Crystal & Space group & System & Method & Remark & Result \\
\hline
zinc-blende GaP & F-43m & Ti on Ga's site, charge 0, spin 1/2, about D2 symmetry, nucleus: P with 4 Ga at 2.36 Å, 5.95 Å from the atom with the most spin, mean of 4 alike & r2SCAN on HSE06 geometries & - & atomic spin population (Voronoi partitioning) 0.001 electrons \\
β-Si3N4 & P63/m & Bi on Si's site, charge 0, spin 1/2, about Cs symmetry, nucleus: Si with 4 N at 1.71 to 1.73 Å, 4.22 Å from the atom with the most spin, mean of 2 alike & PBEsol on HSE06 geometries & this charge is never the stable one & atomic spin population (Voronoi partitioning) 0.003 electrons \\
4H-SiC & - & cadmium-for-silicon substitution, 4H polytype, charge +1, spin 3/2, on the hexagonal site of Si, about C3v symmetry, nucleus: C with 4 Si at 1.88 to 1.89 Å, 2.88 Å from the atom with the most spin, mean of 6 alike & r2SCAN on HSE06 geometries & - & atomic spin population (Voronoi partitioning) 0.062 electrons \\
zinc-blende InP & F-43m & P on In's site next to Si on In's site, charge +2, spin 1/2, about Cs symmetry, nucleus: P with 3 P at 2.24 to 2.25 Å, part of the defect, 2.8 Å from the atom with the most spin & HSE & - & atomic spin population (Voronoi partitioning) 0.214 electrons; s-projected spin magnetization within the atom's PAW sphere 0.072 electrons; N$_{p}$↑ − N$_{p}$↓ in the atom's PAW sphere 0.098 electrons \\